Computed values

According to RPBE, Mn diffusion along the coincidence interface of Cu(111) with bcc Ta(110) (domain matching at 14:10 surface unit cells, 10.2° twist, Ta carrying strains of 3.1% and -2.7%) (remark: the same calculation in r2SCAN missed its lab check; an idealized interface) has an energy of the substitutional Mn above the most stable state of Mn there of 0.00 eV, an energy of the pair of substitutional Mn and a vacancy on Cu sites above the most stable state of Mn there of 0.54 eV and an energy of the Mn interstitial or interstitialcy above the most stable state of Mn there of 1.19 eV.

According to GGA-PBEsol, Mn diffusion along the Σ9 (111)/(-1-15)[1-10] asymmetric tilt grain boundary in fcc Cu (remark: the same calculation in r2SCAN missed its lab check) has an energy of the substitutional Mn above the most stable state of Mn there of 0.00 eV.